Computed values

Formula  Space group  Functional  Result
Fr₂PoBr₂Cl₄  No. 139  HSE06  computed energy band gap 3.54 eV
TiFeP  No. 189  r2SCAN  mean Bader charge on titanium atoms 1.43 e; mean Bader charge on iron atoms 0.04 e; mean Bader charge on phosphorus atoms -1.47 e